First-principles data

gaseous ZrC10H27N3Si, the monomer of Zr2(C6H15NSi)2(NMe2)4 (C6H15NSi has SMILES CC[Si]([N-2])(CC)CC), from the P21/c crystal, 2 f.u. per primitive cell, hypothetical, assumed isostructural with the Ti analogue / rev-vdW-DF2 / dipole moment 4.42 D / lowest harmonic wavenumber 14 cm-1
Ru(10-10) with 1.1 O per nm² on its terrace, etch step *RuO2 + *O → RuO3(g) (the Ru is an adatom, and takes O from the terrace), 0.92 nm² cell / transition-state theory on r2SCAN+rVV10 (remark: not checked against measurements; a higher saddle may lie on the way; its electronic state is in doubt; r2SCAN+rVV10's magnetism here may be an artefact; the products lie above the transition state; the saddle may be that of another motion) / log10 of the rate constant of crossing the barrier in s⁻¹ (25 °C) 0.8 / log10 of the rate constant of crossing the barrier in s⁻¹ (250 °C) 6.0 / log10 of the rate constant of crossing the barrier in s⁻¹ (600 °C) 8.7
aqueous cleavage of the Sn-O bond of Sn(OH)3-OSn(OH)2CH3 (a cluster model of a tin-oxo resist) by acid hydrolysis with H3O⁺, hydrolysis in 1 M etchant with 3 extra explicit solvent waters / ωB97M-V/C-PCM//B3LYP-D4 (remark: this method missed its lab check; the metal has fewer neighbors than in many solids, so may react far more easily than its film; the metal may hold too few waters; ωB97M-V's barriers on metals are below measured ones; forms with a further bridge, which can be much lower, were left out) / Gibbs energy barrier at 25 °C (largest rise from the reactants or any minimum reached first) 39.5 kJ/mol / log10 of the Eyring rate per bond in s⁻¹ (25 °C, 1 mol/L of etchant) 5.9
antiferrodistortive TiSrO₃, Cr_Ti defect, charge -1, spin 3/2, about C1 symmetry, nucleus: Cr with 6 O at 1.97 to 1.99 Å, part of the defect and with the most spin / DFT-HSE06 (remark: some of the distortion may be the host's own; its structure isn't quite that of the measured centre) / net spin on the atom (in its Voronoi cell) 2.761 electrons / net s spin on the atom (in its PAW sphere) 0.020 electrons / net p spin on the atom (in its PAW sphere) 0.026 electrons / net d spin on the atom (in its PAW sphere) 2.740 electrons
NiSi(010) (clean surface, Pnma indexing, b = shortest axis), surface Si atom (bonded to 4 Ni and Si, and to N of the adsorbate; 0.2 Å above the adsorbate-free surface's top heavy atom) beside intact adsorbed HfCp(NMe2)3, adsorption density 0.44 nm⁻² / RPBE ΔSCF on r2SCAN+rVV10 geometries (remark: its lab check passed, but had no case like this; the thin slab distorts; the surface is metastable, as it has a lower form) / core-level Si 2p3/2 binding energy (from the Fermi level, calibrated to one measured line) 100.07 eV / core-level Si 2p3/2 binding-energy shift (relative to the substrate's own line) 0.40 eV
rutile GeO2 (space group P42/mnm), N on O's site next to N on O's site, in its lowest form at each charge / DD-r2SCAN (remark: the supercell may bias an open shell's anisotropy; not checked against measurements) / slope of the formation energy with tensile biaxial strain in the (001) plane (charge -1, Fermi level at the valence band top) -108 meV/% / slope of the formation energy with tensile strain under uniaxial stress along [100] (charge -1, Fermi level at the valence band top, minimum over orientations) -32 meV/% / slope of the formation energy with tensile strain under uniaxial stress along [100] (charge -1, Fermi level at the valence band top, maximum over orientations) -25 meV/%
AlN(10-10), with one NH2 on each top Al and one H on each top N, C atom (in C5H7O2, which has no bond to the surface; bonded to 3 H and C; one of 2 alike) of reacted acetylacetone (enol) (split into C5H7O2 (with no bond to the surface) and H (on N)), coverage 1.08 per nm² / r2SCAN ΔSCF on r2SCAN+rVV10 geometries (remark: its lab check passed, but had no case like this; other products may be lower) / core-level C 1s binding energy (from the vacuum level of the adsorbate-free surface, calibrated to one measured line) 289.29 eV
interstitial O atom in the vicinity of the a-HfO₂/a-SiO₂ interface, site in a-HfO₂ at 5.3 Å from interface no. 1, bound to 2 O in the +2 state and to 3 Hf in the -2 state / DFT-HSE06 (remark: one site in one model; the defect moves or rebonds away from this site) / net spin moment (charge state 0) 0.00 μB / length of the O atom's shortest bond, to Hf (charge state 0) 2.072 Å / intrinsic atomic orbital (IAO) charge of the O atom (charge state 0) -0.80 e